Relaxed structures from a DFT study of interstitial Au in HfZrO4 (P-1)

They can include metastable forms and reference structures, such as a clean host or a free molecule. Learned potentials proposed many of the starting structures, and made any amorphous part.

A periodic cell (AuHf24O96Zr24, charge -2, atomic moments summing to 0.8 μB), relaxed in r2SCAN with forces of up to 0.12 eV/Å left:
145
Lattice="4.2063 -10.4216 -5.2528 -4.2767 -10.3946 5.2606 -6.9153 -0.0147 -10.4522" pbc="T T T"
Zr -3.611 -10.654 -14.199
O -2.502 -9.095 -12.976
O -4.354 -11.302 -12.259
O -4.325 -6.108 -12.255
Zr -0.845 -10.156 -12.056
Hf -3.169 -12.821 -11.554
Hf -3.136 -7.638 -11.568
O -4.905 -13.886 -11.267
O -4.873 -8.693 -11.282
O -6.775 -16.871 -10.565
O -6.736 -11.705 -10.555
O -1.591 -11.698 -10.582
O -6.708 -6.521 -10.578
O -2.082 -9.134 -10.346
O -3.979 -17.194 -9.801
O -3.926 -12.155 -9.662
O -3.889 -6.996 -9.657
Hf -5.555 -18.44 -9.379
Hf -5.642 -13.234 -9.356
Hf -5.62 -8.055 -9.379
Hf -0.511 -8.076 -9.324
Hf -5.6 -2.931 -9.346
Zr -2.744 -15.836 -8.969
Zr -2.72 -10.653 -8.961
Zr -2.699 -5.478 -8.953
Zr -7.872 -15.858 -8.925
Zr -7.864 -10.658 -8.922
Zr -7.853 -5.451 -8.947
O -4.458 -9.557 -8.665
O -4.492 -4.486 -8.698
O -4.471 -14.716 -8.637
O 0.697 -9.531 -8.56
O -1.141 -11.779 -7.97
O -6.262 -6.612 -7.965
O -6.304 -16.979 -7.948
O -6.258 -11.78 -7.942
O -1.128 -6.577 -7.942
O -6.324 -1.498 -7.912
O -6.79 -14.268 -7.702
O -1.648 -14.262 -7.739
O -6.768 -9.091 -7.723
O -1.642 -9.078 -7.716
O -6.738 -3.92 -7.716
O -8.597 -11.356 -7.051
O -8.542 -6.018 -7.057
O -3.472 -16.48 -7.026
O -3.446 -11.299 -7.028
O 1.661 -11.322 -7.042
O -3.419 -6.106 -7.018
Zr -5.201 -15.412 -6.739
Zr -5.182 -10.197 -6.736
Zr -0.041 -10.203 -6.726
Zr -5.153 -5.012 -6.735
Hf -2.441 -18.093 -6.381
Hf -7.403 -12.83 -6.271
Hf -2.292 -12.815 -6.32
Hf -7.399 -7.567 -6.347
Hf -2.251 -7.607 -6.308
O -9.194 -8.461 -6.183
O -3.971 -3.463 -6.066
O -9.156 -13.876 -6.017
O -4.007 -13.876 -6.031
O -3.959 -8.692 -6.032
O 1.131 -8.664 -6.032
O -3.926 -19.289 -5.716
O -0.778 -16.955 -5.398
O -5.845 -16.937 -5.327
O -5.824 -11.672 -5.325
O -0.724 -11.721 -5.344
O -5.791 -6.468 -5.349
O -0.693 -6.489 -5.34
O -6.289 -14.405 -5.114
O -1.219 -14.378 -5.125
O -6.293 -9.059 -5.111
O -1.169 -9.149 -5.107
O -6.288 -3.918 -5.106
O -1.155 -3.938 -5.123
O -3.095 -17.347 -4.438
O -3.032 -12.175 -4.411
O 2.039 -12.161 -4.433
Au -9.178 -10.596 -4.427
O -2.999 -6.952 -4.42
O 2.09 -6.923 -4.439
O -2.994 -1.762 -4.418
O -7.944 -12.506 -4.259
Hf 0.361 -13.257 -4.149
Hf -4.768 -13.231 -4.131
Hf -4.704 -8.024 -4.136
Hf 0.403 -8.029 -4.147
Hf -4.723 -2.803 -4.143
Zr -1.88 -15.878 -3.734
Zr -1.828 -10.656 -3.71
Zr -1.823 -5.424 -3.707
Zr -6.805 -10.509 -3.562
O 1.54 -14.751 -3.462
O -3.594 -14.74 -3.421
O -3.52 -9.552 -3.437
O 1.565 -9.542 -3.446
O -3.564 -4.346 -3.445
O -0.272 -16.968 -2.756
O -8.214 -8.687 -2.834
O -5.399 -6.566 -2.766
O -5.298 -11.8 -2.667
O -0.239 -11.788 -2.726
O -0.242 -6.564 -2.732
O -0.812 -19.441 -2.534
O -5.904 -14.277 -2.484
O -0.765 -14.274 -2.495
O -0.732 -9.058 -2.5
O -0.731 -3.863 -2.508
O -5.7 -9.057 -2.435
O -2.595 -16.497 -1.804
O -2.51 -11.294 -1.781
O -2.557 -6.099 -1.803
O -7.606 -11.242 -1.718
Zr -4.298 -15.393 -1.503
Zr 0.831 -15.398 -1.53
Zr -4.222 -10.21 -1.463
Zr 0.849 -10.203 -1.529
Zr -4.313 -5.024 -1.516
Zr 0.863 -4.998 -1.535
Hf -1.393 -18.011 -1.072
Hf -6.504 -12.805 -1.071
Hf -1.371 -12.821 -1.077
Hf -1.363 -7.598 -1.088
Hf -1.409 -2.414 -1.097
O -3.106 -13.878 -0.792
O -3.063 -8.676 -0.796
O -3.112 -3.51 -0.795
O 0.066 -1.355 -0.153
O -4.939 -11.705 -0.084
O -0.44 -19.483 0.086
O -0.299 -14.322 0.132
O -5.398 -9.158 0.135
O -0.276 -9.138 0.111
O -0.266 -3.966 0.106
O -2.148 -12.153 0.805
O -2.138 -6.94 0.794
Hf -3.864 -13.216 1.108
Hf -3.869 -8.017 1.083
Zr -6.096 -10.62 1.539
O -2.695 -14.729 1.82
O -2.681 -9.537 1.768
O -4.525 -11.754 2.498
Zr -3.432 -10.158 3.684

A periodic cell (AuHf24O96Zr24, atomic moments summing to 0.8 μB), relaxed in r2SCAN with forces of up to 0.27 eV/Å left:
145
Lattice="4.2063 -10.4216 -5.2528 -4.2767 -10.3946 5.2606 -6.9153 -0.0147 -10.4522" pbc="T T T"
Zr -3.594 -10.673 -14.162
O -2.528 -9.051 -12.978
O -4.318 -6.097 -12.252
O -4.317 -11.319 -12.246
Zr -0.94 -10.24 -12.002
Hf -3.136 -7.605 -11.553
Hf -3.15 -12.842 -11.538
O -4.852 -8.689 -11.258
O -4.854 -13.929 -11.24
O -6.829 -16.912 -10.593
O -6.703 -11.71 -10.552
O -1.576 -11.709 -10.589
O -6.684 -6.504 -10.564
O -6.66 -1.3 -10.543
O -2.047 -9.157 -10.361
O -4.2 -16.953 -9.936
O -3.896 -12.161 -9.653
O -3.88 -6.969 -9.645
Hf -5.841 -18.38 -9.458
Hf -0.476 -8.051 -9.372
Hf -5.602 -8.04 -9.358
Hf -5.61 -13.245 -9.343
Hf -5.596 -2.86 -9.349
Zr -7.819 -5.444 -8.955
Zr -7.897 -15.825 -8.917
Zr -2.71 -15.836 -8.882
Zr -7.824 -10.644 -8.909
Zr -2.706 -10.647 -8.943
Zr -2.686 -5.455 -8.935
O 0.705 -9.55 -8.654
O -4.437 -9.549 -8.652
O -4.434 -4.38 -8.652
O -4.413 -14.678 -8.566
O -6.309 -16.951 -7.962
O -1.117 -11.769 -7.971
O -1.104 -6.577 -7.96
O -6.246 -11.777 -7.941
O -6.238 -6.573 -7.94
O -6.246 -1.424 -7.915
O -6.77 -14.267 -7.71
O -1.603 -14.245 -7.726
O -6.746 -9.054 -7.708
O -1.612 -9.065 -7.738
O -6.732 -3.895 -7.702
O -8.596 -6.153 -7.144
O -8.539 -11.29 -6.966
O -3.413 -11.287 -7.014
O 1.713 -11.291 -7.031
O -3.407 -6.097 -7.008
O -3.35 -16.342 -6.854
Zr -0.035 -10.209 -6.757
Zr -5.163 -15.384 -6.706
Zr -5.148 -10.2 -6.731
Zr -5.134 -5.007 -6.722
Hf -7.39 -12.838 -6.304
Hf -2.258 -12.806 -6.306
Hf -7.394 -7.556 -6.329
Hf -2.233 -7.609 -6.308
Hf -2.216 -17.987 -6.208
O 1.136 -8.673 -6.053
O -3.961 -19.144 -5.956
O -9.123 -13.886 -6.007
O -3.992 -13.838 -6.004
O -3.951 -8.674 -6.019
O -9.114 -8.644 -5.99
O -3.943 -3.468 -6.036
O -5.829 -16.918 -5.325
O -0.663 -16.88 -5.298
O -5.819 -11.733 -5.328
O -0.68 -11.701 -5.344
O -5.839 -6.524 -5.31
O -0.669 -6.487 -5.342
O -6.292 -14.368 -5.09
O -1.162 -14.335 -5.105
O -6.242 -9.209 -5.116
O -1.153 -9.146 -5.116
O -6.246 -3.947 -5.087
O -1.134 -3.923 -5.117
O -3.008 -17.377 -4.354
O -8.096 -12.279 -4.372
O -2.998 -12.159 -4.398
O 2.133 -12.159 -4.428
O 2.126 -6.969 -4.426
O -2.982 -6.947 -4.408
O -2.975 -1.734 -4.422
Hf -4.715 -13.239 -4.117
Hf 0.412 -13.231 -4.144
Hf -4.683 -8.024 -4.104
Hf 0.414 -8.038 -4.138
Hf -4.685 -2.819 -4.125
Zr -1.821 -15.826 -3.69
Zr -6.956 -10.75 -3.723
Zr -1.795 -10.646 -3.703
Zr -1.79 -5.426 -3.702
O -8.95 -9.87 -3.587
O -3.561 -14.745 -3.411
O 1.575 -14.737 -3.44
O 1.59 -9.554 -3.439
O -3.491 -9.541 -3.421
O -3.503 -4.311 -3.418
Au -7.67 -8.111 -3.231
O -0.26 -16.979 -2.722
O -5.359 -11.786 -2.706
O -0.206 -11.784 -2.721
O -0.207 -6.569 -2.732
O -5.227 -6.506 -2.668
O -0.742 -19.47 -2.485
O -5.877 -14.262 -2.467
O -0.721 -14.274 -2.478
O -0.703 -9.064 -2.491
O -0.7 -3.84 -2.5
O -5.679 -9.06 -2.415
O -2.567 -16.469 -1.775
O -7.662 -11.265 -1.778
O -2.501 -11.304 -1.779
O -2.487 -6.063 -1.775
Zr -4.295 -15.381 -1.489
Zr 0.869 -15.407 -1.522
Zr -4.209 -10.201 -1.476
Zr 0.873 -10.198 -1.512
Zr -4.23 -4.973 -1.493
Zr 0.871 -4.986 -1.52
Hf -1.446 -18.008 -1.116
Hf -6.5 -12.791 -1.051
Hf -1.349 -12.812 -1.064
Hf -1.341 -7.597 -1.085
Hf -1.323 -2.38 -1.077
O -3.083 -13.869 -0.779
O -3.044 -8.679 -0.77
O -3.036 -3.446 -0.788
O -4.924 -11.682 -0.08
O -0.374 -19.55 0.095
O -0.262 -14.339 0.137
O -0.252 -9.137 0.127
O -0.242 -3.921 0.114
O -5.358 -9.117 0.182
O -2.111 -12.146 0.838
O -2.092 -6.945 0.793
Hf -3.844 -13.205 1.114
Hf -3.795 -8.015 1.136
Zr -6.053 -10.617 1.565
O -2.689 -14.725 1.821
O -2.633 -9.53 1.843
O -4.458 -11.747 2.539
Zr -3.36 -10.186 3.756

A periodic cell (AuHf24O96Zr24, charge +2, atomic moments summing to 0.9 μB), relaxed in r2SCAN:
145
Lattice="4.2063 -10.4216 -5.2528 -4.2767 -10.3946 5.2606 -6.9153 -0.0147 -10.4522" pbc="T T T"
Zr -3.646 -10.683 -14.174
O -2.534 -9.084 -13.017
O -4.331 -11.314 -12.255
O -4.326 -6.089 -12.259
Zr -0.987 -10.309 -11.998
Hf -3.161 -7.61 -11.58
Hf -3.18 -12.835 -11.549
O -4.875 -13.907 -11.252
O -4.856 -8.694 -11.272
O -6.815 -16.918 -10.616
O -6.709 -11.716 -10.558
O -1.598 -11.719 -10.586
O -6.684 -6.495 -10.559
O -6.676 -1.303 -10.551
O -2.003 -9.155 -10.393
O -4.057 -17.273 -9.711
O -3.87 -6.973 -9.667
O -3.905 -12.172 -9.646
Hf -5.925 -18.431 -9.546
Hf -5.628 -13.242 -9.358
Hf -5.606 -8.031 -9.37
Hf -0.478 -8.025 -9.366
Hf -5.589 -2.838 -9.369
Zr -2.701 -5.447 -8.951
Zr -7.922 -15.826 -8.934
Zr -2.666 -15.748 -8.938
Zr -7.821 -10.659 -8.924
Zr -2.724 -10.639 -8.943
Zr -7.809 -5.43 -8.918
O -4.443 -9.542 -8.656
O 0.692 -9.542 -8.683
O -4.43 -4.359 -8.662
O -4.442 -14.756 -8.633
O -6.355 -16.968 -8
O -1.133 -11.771 -7.974
O -1.109 -6.572 -7.981
O -6.249 -11.778 -7.939
O -6.236 -6.582 -7.931
O -6.231 -1.378 -7.936
Au -3.963 -18.227 -7.839
O -1.623 -9.055 -7.751
O -6.772 -14.257 -7.716
O -1.629 -14.258 -7.747
O -6.75 -9.065 -7.701
O -6.726 -3.865 -7.708
O -8.559 -11.292 -6.995
O -3.429 -11.277 -7.02
O 1.701 -11.289 -7.039
O -8.552 -6.095 -7.001
O -3.416 -6.094 -7.027
O -3.362 -16.413 -6.906
Zr -0.05 -10.207 -6.765
Zr -5.22 -15.354 -6.722
Zr -5.158 -10.189 -6.732
Zr -5.135 -4.997 -6.74
Hf -7.407 -12.801 -6.297
Hf -2.271 -12.798 -6.313
Hf -7.382 -7.611 -6.317
Hf -2.253 -7.605 -6.313
O 1.107 -8.661 -6.078
O -3.873 -19.179 -5.965
O -9.121 -13.874 -6.004
O -3.999 -13.869 -6.035
O -9.166 -8.651 -6.038
O -3.989 -8.663 -6.015
O -3.954 -3.465 -6.036
O -5.816 -16.914 -5.365
O -0.695 -11.699 -5.35
O -0.689 -6.485 -5.351
O -5.825 -11.687 -5.319
O -5.857 -6.481 -5.289
O -6.312 -14.344 -5.103
O -1.183 -14.333 -5.132
O -6.32 -9.116 -5.057
O -1.175 -9.142 -5.123
O -6.261 -3.917 -5.097
O -1.15 -3.92 -5.125
O -2.97 -17.381 -4.383
O -8.137 -12.163 -4.387
O -3.016 -12.156 -4.418
O 2.113 -12.178 -4.432
O 2.125 -6.978 -4.448
O -3.004 -6.942 -4.411
O -2.984 -1.729 -4.431
Hf -4.729 -13.229 -4.125
Hf 0.39 -13.231 -4.149
Hf -4.698 -8.026 -4.103
Hf 0.397 -8.03 -4.149
Hf -4.679 -2.801 -4.133
Zr -1.83 -15.798 -3.683
Zr -6.916 -10.677 -3.7
Zr -1.807 -10.641 -3.714
Zr -1.793 -5.427 -3.711
O -8.774 -9.618 -3.517
O 1.559 -9.556 -3.455
O 1.563 -14.753 -3.444
O -3.578 -14.74 -3.428
O -3.534 -9.548 -3.424
O -3.529 -4.323 -3.428
O -0.265 -16.972 -2.72
O -5.364 -11.774 -2.706
O -0.226 -11.777 -2.729
O -5.325 -6.552 -2.666
O -0.216 -6.565 -2.735
O -0.75 -19.466 -2.503
O -5.887 -14.252 -2.483
O -0.743 -14.261 -2.501
O -0.728 -9.056 -2.496
O -0.718 -3.845 -2.502
O -5.781 -9.063 -2.422
O -2.583 -16.456 -1.788
O -7.694 -11.275 -1.789
O -2.516 -11.292 -1.787
O -2.503 -6.065 -1.776
Zr -4.315 -15.372 -1.498
Zr 0.845 -15.394 -1.537
Zr -4.214 -10.206 -1.488
Zr 0.848 -10.194 -1.52
Zr -4.214 -4.953 -1.508
Zr 0.863 -4.981 -1.516
Hf -1.478 -18.002 -1.146
Hf -6.508 -12.789 -1.064
Hf -1.367 -12.81 -1.071
Hf -1.34 -7.592 -1.082
Hf -1.334 -2.391 -1.082
Hf -6.211 -7.601 -0.875
O -3.1 -13.866 -0.794
O -3.069 -8.643 -0.783
O -3.057 -3.443 -0.798
O -4.943 -11.671 -0.087
O -4.798 -6.431 -0.027
O -0.423 -19.585 0.057
O -0.278 -14.345 0.117
O -0.254 -9.137 0.121
O -0.249 -3.923 0.12
O -5.32 -9.113 0.194
O -2.12 -12.15 0.823
O -2.051 -6.96 0.847
Hf -3.853 -13.206 1.101
Hf -3.743 -8.014 1.176
Zr -6.066 -10.622 1.567
O -2.705 -14.724 1.817
O -2.637 -9.559 1.818
O -4.478 -11.755 2.53
Zr -3.391 -10.218 3.714

A periodic cell (AuHf24O96Zr24, charge +3), relaxed in r2SCAN:
145
Lattice="4.2063 -10.4216 -5.2528 -4.2767 -10.3946 5.2606 -6.9153 -0.0147 -10.4522" pbc="T T T"
Zr -3.25 -10.637 -13.982
O -2.431 -9.089 -12.911
O -4.255 -11.294 -12.259
O -4.307 -6.116 -12.272
Zr -0.814 -10.209 -11.909
Hf -3.145 -12.865 -11.528
Hf -3.142 -7.615 -11.536
O -4.884 -13.891 -11.265
O -4.866 -8.703 -11.315
O -6.721 -16.893 -10.555
O -6.719 -11.704 -10.578
O -1.598 -11.707 -10.575
O -6.706 -6.502 -10.572
O -6.664 -1.306 -10.512
O -2.037 -9.147 -10.363
O -3.893 -17.362 -9.651
O -3.937 -12.197 -9.66
O -3.894 -6.978 -9.658
Hf -5.656 -13.26 -9.356
Hf -5.636 -8.023 -9.381
Hf -0.49 -7.989 -9.409
Hf -5.535 -2.863 -9.377
Hf -5.577 -18.415 -9.349
Zr -2.82 -10.644 -9.028
Zr -7.863 -15.849 -8.924
Zr -2.721 -15.835 -8.933
Zr -7.849 -10.64 -8.919
Zr -7.83 -5.443 -8.921
Zr -2.691 -5.442 -8.945
O -4.467 -14.757 -8.659
O -4.512 -9.57 -8.701
O 0.621 -9.559 -8.677
O -4.423 -4.37 -8.665
O -1.203 -11.764 -8.026
O -6.243 -6.569 -7.955
O -1.103 -6.568 -7.951
O -6.284 -16.995 -7.94
O -6.273 -11.785 -7.949
O -6.081 -1.426 -7.88
O -1.76 -9.005 -7.804
O -6.777 -14.281 -7.718
O -1.628 -14.252 -7.737
O -6.767 -9.056 -7.721
O -6.739 -3.864 -7.734
O -3.444 -16.491 -7.017
O -8.571 -11.301 -6.996
O -3.428 -11.258 -7.033
O 1.584 -11.336 -7
Zr -0.385 -10.216 -6.955
O -8.548 -6.079 -7.012
O -3.418 -6.062 -7.019
Zr -5.19 -15.413 -6.744
Zr -5.184 -10.192 -6.738
Zr -5.151 -4.989 -6.74
Hf -2.255 -17.987 -6.32
Hf -7.381 -12.81 -6.299
Hf -2.334 -12.832 -6.327
Hf -7.362 -7.591 -6.308
Hf -2.306 -7.569 -6.308
O 1.143 -8.699 -6.099
O -3.974 -19.052 -6.015
O -9.111 -13.885 -6.01
O -4.018 -13.886 -6.025
O -9.085 -8.657 -6.011
O -3.997 -8.661 -6.039
O -3.947 -3.454 -6.026
O -0.767 -11.708 -5.398
O -5.847 -16.899 -5.318
O -0.701 -16.897 -5.334
O -5.82 -11.692 -5.329
O -5.799 -6.479 -5.328
O -0.681 -6.491 -5.334
Au 1.641 -10.419 -5.242
O -1.177 -9.125 -5.173
O -1.19 -14.354 -5.121
O -6.319 -14.347 -5.096
O -6.298 -9.134 -5.096
O -6.272 -3.928 -5.106
O -1.135 -3.93 -5.113
O 2.112 -6.966 -4.462
O -3.029 -17.356 -4.411
O -8.121 -12.166 -4.385
O -3.034 -12.169 -4.412
O 2.138 -12.14 -4.385
O -3.007 -6.941 -4.413
O -2.976 -1.728 -4.37
Hf 0.32 -13.284 -4.138
Hf -4.756 -13.235 -4.115
Hf -4.737 -8.016 -4.125
Hf 0.334 -7.905 -4.14
Hf -4.699 -2.816 -4.149
Zr -1.854 -15.854 -3.702
Zr -6.934 -10.633 -3.686
Zr -1.855 -10.639 -3.731
Zr -1.837 -5.409 -3.705
O 1.698 -9.502 -3.485
O -3.57 -14.747 -3.413
O 1.57 -14.71 -3.446
O -8.69 -9.568 -3.391
O -3.548 -9.526 -3.429
O -3.535 -4.317 -3.413
O -0.209 -11.754 -2.775
O -0.242 -16.976 -2.717
O -5.351 -11.77 -2.703
O -5.341 -6.545 -2.706
O -0.235 -6.544 -2.729
O -0.786 -19.479 -2.45
O -5.875 -14.257 -2.469
O -0.753 -14.256 -2.508
O -5.846 -9.041 -2.475
O -0.656 -9.045 -2.54
O -0.691 -3.873 -2.504
O -2.566 -16.523 -1.779
O -2.521 -11.27 -1.8
O -2.524 -6.072 -1.783
O -7.606 -11.256 -1.723
Zr -4.288 -15.384 -1.503
Zr 0.858 -15.378 -1.522
Zr -4.27 -10.187 -1.505
Zr 0.852 -10.229 -1.504
Zr -4.254 -4.978 -1.5
Zr 0.911 -5.008 -1.528
Hf -1.316 -17.949 -1.086
Hf -1.388 -12.799 -1.081
Hf -1.366 -7.597 -1.08
Hf -1.26 -2.512 -1.093
Hf -6.482 -12.804 -1.043
O -3.099 -13.863 -0.791
O -3.075 -8.671 -0.791
O -3.038 -3.451 -0.772
O -4.929 -11.67 -0.069
O -0.296 -14.335 0.11
O -0.273 -9.142 0.096
O -0.245 -3.926 0.101
O -0.229 -19.524 0.174
O -5.398 -9.122 0.155
O -2.128 -12.14 0.818
O -2.103 -6.949 0.818
Hf -3.837 -13.214 1.107
Hf -3.814 -8.012 1.109
Zr -6.055 -10.583 1.532
O -2.677 -14.739 1.811
O -2.681 -9.54 1.828
O -4.547 -11.766 2.568
Zr -3.348 -10.172 3.759

A periodic cell (AuHf24O96Zr24, charge -1), relaxed in r2SCAN with forces of up to 0.16 eV/Å left:
145
Lattice="4.2063 -10.4216 -5.2528 -4.2767 -10.3946 5.2606 -6.9153 -0.0147 -10.4522" pbc="T T T"
Zr -3.62 -10.655 -14.206
O -2.496 -9.104 -12.973
O -4.352 -11.301 -12.261
O -4.321 -6.098 -12.255
Zr -0.887 -10.127 -12.014
Hf -3.173 -12.822 -11.558
Hf -3.146 -7.624 -11.569
O -4.903 -13.887 -11.266
O -4.873 -8.688 -11.281
O -6.771 -16.875 -10.57
O -6.731 -11.701 -10.552
O -1.594 -11.691 -10.59
O -6.706 -6.51 -10.576
O -2.061 -9.138 -10.359
O -3.975 -17.233 -9.787
O -3.922 -12.162 -9.658
O -3.885 -6.993 -9.66
Hf -5.571 -18.479 -9.387
Hf -5.642 -13.234 -9.357
Hf -5.62 -8.049 -9.377
Hf -0.497 -8.065 -9.326
Hf -5.596 -2.955 -9.336
Zr -2.749 -15.848 -8.969
Zr -2.721 -10.655 -8.96
Zr -2.693 -5.473 -8.959
Zr -7.866 -15.858 -8.929
Zr -7.859 -10.652 -8.917
Zr -7.854 -5.447 -8.943
O -4.455 -9.556 -8.668
O -4.492 -4.492 -8.693
O -4.472 -14.731 -8.646
O 0.705 -9.518 -8.567
O -6.305 -16.997 -7.952
O -1.142 -11.779 -7.974
O -6.263 -6.608 -7.961
O -1.123 -6.57 -7.952
O -6.265 -11.78 -7.936
O -6.323 -1.495 -7.921
O -6.785 -14.268 -7.705
O -1.652 -14.267 -7.742
O -6.764 -9.085 -7.713
O -1.636 -9.073 -7.724
O -6.74 -3.922 -7.714
O 1.653 -11.33 -7.062
O -3.479 -16.513 -7.037
O -8.605 -11.334 -7.027
O -3.445 -11.297 -7.031
O -3.413 -6.098 -7.023
O -8.546 -6.032 -7.05
Zr -5.199 -15.42 -6.748
Zr -5.17 -10.187 -6.738
Zr -0.042 -10.199 -6.732
Zr -5.153 -5.02 -6.734
Hf -2.396 -18.071 -6.354
Hf -7.396 -12.83 -6.274
Hf -2.288 -12.815 -6.325
Hf -7.4 -7.565 -6.345
Hf -2.243 -7.601 -6.316
O -9.193 -8.487 -6.179
O -3.975 -3.464 -6.069
O -9.148 -13.864 -6.009
O -4.004 -13.883 -6.037
O -3.961 -8.673 -6.037
O 1.132 -8.665 -6.034
O -3.917 -19.273 -5.743
O -0.779 -16.944 -5.394
O -5.845 -16.935 -5.329
O -5.821 -11.654 -5.317
O -0.723 -11.714 -5.348
O -5.797 -6.479 -5.347
O -0.688 -6.479 -5.344
O -6.283 -14.399 -5.127
O -1.212 -14.366 -5.125
O -6.278 -9.077 -5.089
O -1.17 -9.14 -5.11
O -6.287 -3.922 -5.106
O -1.164 -3.92 -5.134
O -3.018 -1.723 -4.46
O -3.086 -17.337 -4.436
O -3.033 -12.166 -4.418
O 2.049 -12.159 -4.441
Au -9.181 -10.705 -4.438
O -2.992 -6.939 -4.425
O 2.094 -6.921 -4.441
O -7.909 -12.521 -4.235
Hf -4.762 -13.233 -4.141
Hf 0.366 -13.247 -4.148
Hf -4.686 -8.003 -4.135
Hf 0.404 -8.023 -4.146
Hf -4.727 -2.805 -4.148
Zr -1.876 -15.857 -3.728
Zr -1.827 -10.65 -3.716
Zr -1.813 -5.412 -3.712
Zr -6.771 -10.507 -3.578
O 1.54 -14.748 -3.459
O -3.592 -14.731 -3.425
O -3.532 -9.549 -3.44
O 1.569 -9.536 -3.446
O -3.554 -4.325 -3.443
O -8.256 -8.799 -2.891
O -0.277 -16.961 -2.756
O -5.391 -6.564 -2.757
O -5.315 -11.775 -2.686
O -0.242 -11.78 -2.728
O -0.237 -6.555 -2.734
O -0.805 -19.437 -2.528
O -5.902 -14.26 -2.494
O -0.762 -14.267 -2.496
O -0.733 -9.052 -2.501
O -0.728 -3.85 -2.513
O -5.717 -9.06 -2.438
O -2.593 -16.483 -1.802
O -7.674 -11.251 -1.809
O -2.513 -11.288 -1.784
O -2.553 -6.088 -1.806
Zr -4.302 -15.379 -1.505
Zr 0.83 -15.396 -1.526
Zr -4.212 -10.2 -1.457
Zr 0.849 -10.197 -1.529
Zr -4.304 -5.01 -1.519
Zr 0.867 -4.988 -1.54
Hf -1.405 -17.995 -1.073
Hf -6.528 -12.79 -1.089
Hf -1.368 -12.813 -1.077
Hf -1.358 -7.588 -1.092
Hf -1.409 -2.409 -1.104
O -3.107 -13.866 -0.795
O -3.064 -8.662 -0.796
O -3.108 -3.501 -0.794
O 0.058 -1.308 -0.188
O -4.955 -11.695 -0.102
O -0.434 -19.475 0.079
O -0.298 -14.321 0.128
O -5.391 -9.146 0.141
O -0.277 -9.133 0.117
O -0.265 -3.952 0.107
O -2.146 -12.14 0.808
O -2.134 -6.937 0.796
Hf -3.86 -13.209 1.101
Hf -3.862 -8.005 1.088
Zr -6.095 -10.617 1.533
O -2.69 -14.722 1.816
O -2.689 -9.537 1.775
O -4.521 -11.739 2.486
Zr -3.444 -10.128 3.682

A periodic cell (AuHf12O48Zr12, charge -1), relaxed in r2SCAN with forces of up to 0.22 eV/Å left:
73
Lattice="-6.0065 5.1987 -5.2178 -6.0416 -5.2094 -5.2139 -3.3502 0.0228 10.493" pbc="T T T"
O -8.567 -0.922 -6.989
Zr -10.231 0.241 -6.661
Hf -7.354 -2.407 -6.324
Hf -7.329 2.818 -6.297
O -9.026 1.723 -5.93
O -10.832 -1.302 -5.275
O -6.254 -3.901 -5.107
O -6.254 1.271 -5.101
O -11.376 1.278 -5.048
O -8.081 -1.781 -4.382
O -8.074 3.467 -4.382
Hf -9.788 -2.88 -4.133
Hf -4.711 -2.872 -4.054
Hf -9.789 2.417 -4.1
Zr -6.922 -0.219 -3.719
Zr -11.727 -0.263 -3.626
O -8.659 0.849 -3.409
O -5.356 -1.361 -2.722
O -5.296 3.857 -2.695
O -10.329 -1.414 -2.642
O -5.854 -3.874 -2.461
O -5.82 1.368 -2.504
O -10.879 1.309 -2.426
O -12.731 -0.834 -1.871
O -2.554 -0.932 -1.841
O -7.568 -0.775 -1.772
O -7.622 4.326 -1.743
Zr -4.234 0.198 -1.54
Zr -9.308 0.237 -1.416
Hf -6.511 -2.368 -1.099
Hf -6.416 2.796 -1.065
O -8.315 -3.273 -0.974
O -3.02 1.704 -0.806
O -8.156 1.787 -0.788
O -13.081 1.284 -0.269
O -10.054 -1.256 -0.05
O -4.88 -1.301 -0.127
O -5.325 1.238 0.082
O -10.439 1.271 0.19
O -7.233 -1.672 0.726
O -12.401 -1.672 0.822
O -6.97 3.199 0.926
Hf -8.909 -2.749 1.149
Hf -8.933 2.342 1.14
Zr -6.027 -0.213 1.501
Zr -0.866 -0.229 1.533
Zr -11.204 -0.175 1.571
O -7.819 0.796 1.79
O -2.636 0.807 1.772
O -12.799 1.03 2.112
O -9.654 -1.312 2.538
O -4.476 -1.343 2.458
O -9.632 3.775 2.564
O -4.964 1.375 2.689
O -10.156 -3.861 2.763
O -7.585 -3.187 2.761
O -10.06 1.346 2.802
O -6.718 -0.776 3.467
Zr -8.424 -4.849 3.707
Zr -3.428 0.224 3.687
Zr -8.483 0.224 3.75
Hf -5.863 -2.505 4.104
Hf -5.566 2.828 4.169
O -7.333 1.82 4.409
O -9.125 -1.284 5.134
O -4.14 -1.324 5.069
O -9.132 3.968 5.175
O -4.599 1.323 5.302
O -6.444 -1.697 5.991
Au -2.158 -0.056 6.104
Hf -8.046 2.43 6.337
Zr -5.159 -0.223 6.722
O -6.885 0.898 7.028
